Simulation summary

Crystal; Case; Functional; Remark; Result
freestanding (101)-oriented Hf0.5Zr0.5O2 thin film 8 cation layers thick, cut from the ferroelectric orthorhombic Pca2_1 phase; polar axis along c, alternating Hf/Zr layers, 3 OH⁻ added to the positive face and 3 H⁺ to the negative face per 1×2 cell (74 Å²); r2SCAN+rVV10; "not checked against measurements; sensitive to the arrangement of H; the k-mesh can miss a band edge"; "electron affinity (from the bulk band edge, polarization's positive face) 1.94 eV; electron affinity (from the bulk band edge, polarization's negative face) 0.93 eV"
isolated slab with 6 metal-atom layers built from bulk non-polar Pbcn HfO2 in the (001) orientation; bare slab, Miller indices for a 4.9 × 5.7 × 5.2 Å cell; one-shot HSE06 on r2SCAN+rVV10 orbitals and geometries; "not checked against measurements; the k-mesh can miss a band edge"; electron affinity (from the bulk band edge, mean of both faces) 1.83 eV
free-standing ZrO2 slab (parent phase: monoclinic P21/c, orientation: (110), cation layers: 8); H2O uptake: 5 per 39 Å² per face; r2SCAN+rVV10; "not checked against measurements; some molecules are loosely bound and turn easily; sensitive to the arrangement of H; the k-mesh can miss a band edge"; electron affinity (from the bulk band edge, mean of both faces) 2.62 eV